First-principles data

Lu2OS2 (space group P21/c)
functional: HSE06 hybrid DFT
theoretical bandgap: 3.81 eV